{"formula": "dissociative (e,2e) reaction of gas-phase CF₃SH leading to neutral CF₃S and the H⁺ ion", "case": "parent molecule: trifluoromethanethiol", "xc": "ωB97M-V//ωB97X-D3(BJ)", "remark": "not checked against measurements", "thermochemical threshold Eth(0 K) [eV]": 17.31}
{"formula": "gaseous SeH(SiMe3)", "case": "name: hydrido(trimethylsilyl)selenium", "xc": "ωB97X-D3(BJ)", "r(Se-H) (center to ligand) [angstrom]": 1.466, "distance between Se and Si [angstrom]": 2.286, "θ_H-Se-Si [°]": 94}
{"formula": "trigonal Ni₂H", "sg": "No. 164", "xc": "RPBE//rev-vdW-DF2", "remark": "only collinear orders in a small cell were searched", "net magnetic moment per f.u. [μB]": 0.34, "site magnetic moment (max.) [μB]": 0.17}
{"formula": "NiAl (CsCl prototype), Σ5 (310)[001] symmetric tilt GB, S on Al site", "case": "solute concentration at the boundary of 1 atom/0.78 nm²", "xc": "RPBE", "remark": "not checked against measurements; a lower, rearranged form isn't counted", "Rice-Wang change in work of separation per solute atom, solute at its most stable site on either fracture surface (negative if embrittling) [eV]": -1.58}
{"formula": "4H-SiC", "case": "(As(Si) + Vac(C)) complex, lowest-energy configuration for each charge state", "xc": "DD-r2SCAN", "remark": "its two charges lie on unlike sites or axes; not checked against measurements", "trap level Et − Ev (1+/0) [eV]": 2.25, "pressure coefficient of ε(+1/0) − EV [meV/GPa]": 0, "d[EC − ε(+1/0)]/dP [meV/GPa]": 3}
{"formula": "zinc-blende BP", "case": "Ta(B), charge state +2, off-center Ta, free-carrier scattering neglected, defect concentration 1×10²⁰ cm⁻³", "xc": "r2SCAN + T-matrix and Boltzmann transport", "remark": "this method missed its lab check on dopants that give free carriers", "decrease in the lattice contribution to the thermal conductivity at 300 K [%]": 79, "300 K thermal resistivity rise due to defects [m K/kW]": 8.2}
{"formula": "scandium–tungsten neutral-atom pair in isolation", "case": "lowest potential curve found, separated-atom asymptote set to zero", "xc": "scalar-relativistic CCSD(T)", "remark": "not checked against measurements; lacks spin-orbit coupling, which matters here", "interaction energy at a separation of 1 Å [eV]": 133.6, "interaction energy at a separation of 1.1 Å [eV]": 82.67, "interaction energy at a separation of 1.2 Å [eV]": 51.15, "interaction energy at a separation of 1.3 Å [eV]": 30.81, "interaction energy at a separation of 1.4 Å [eV]": 17.87, "interaction energy at a separation of 1.5 Å [eV]": 9.819}
{"formula": "α-quartz SiO₂", "case": "(F(O) + Vac(O)) complex, charge 0, spin 1/2, about C1 symmetry, nucleus: F with 1 Si at 1.59 Å, part of the defect, 2.83 Å from the atom with the most spin", "xc": "HSE06 hybrid DFT", "spin-up minus spin-down electron count in the atom's Voronoi cell [electrons]": 0.012, "p-projected spin magnetization within the atom's PAW sphere [electrons]": 0.002}
{"formula": "CH₃CH₂CH₂CH₃* dissociation to CH₃CH₂CH₂CH₂* + H* on the CoSi(100) surface exposing both Co and Si", "xc": "optB88-vdW//rev-vdW-DF2", "remark": "not checked against measurements", "ΔE_rxn (species adsorbed separately) [eV]": 0.16}
{"formula": "hydroxylated α-Al2O3(0001), with 15.3 bridging OH per nm²", "case": "band of the rock of SiH2 bonded to Cl and O (mixed with the twist of SiH2 bonded to Cl and O; one mode per cell) at the reacting site after the step O-H* + SiH2Cl2 → O-SiH2Cl* + HCl, 1.4 nm² cell", "xc": "r2SCAN+rVV10", "remark": "such values missed their lab check in r2SCAN+rVV10; the product may have lower forms", "harm. freq. [cm-1]": 671}
{"formula": "bare TiN(100) surface", "case": "reaction Ru(EtCp)(dmpd) → C14H19Ru* + H* (by C-H scission, on the surface's metal atoms; Ru(EtCp)(dmpd) = (2,4-dimethylpentadienyl)(ethylcyclopentadienyl)ruthenium), lateral cell area 1.16 nm², under 10 Pa of gas", "xc": "transition-state theory on optB88-vdW//r2SCAN+rVV10", "remark": "r2SCAN+rVV10 missed its lab check on sticking probabilities; assumes that the H is carried off; its electronic state is in doubt", "log10(r_net / s⁻¹) per site at 150 °C, competing reactions neglected": -6.4, "log10(r_net / s⁻¹) per site at 250 °C, competing reactions neglected": -5.3, "log10(r_net / s⁻¹) per site at 350 °C, competing reactions neglected": -4.7, "log10(r_net / s⁻¹) per site at 450 °C, competing reactions neglected": -4.1}
{"formula": "Ge-substituted InGaZnO₄ (R3m, 11.1% of the Ga sublattice, 1.4×10²¹ cm⁻³)", "case": "host crystal with unmixed Ga and Zn layers at its undoped r2SCAN lattice constants, regularly spaced neutral dopants, without spin-orbit effects", "xc": "HSE06 on r2SCAN geometries", "remark": "this method missed its lab check", "computed energy gap change due to doping, between the band edges of host character [eV]": -0.211}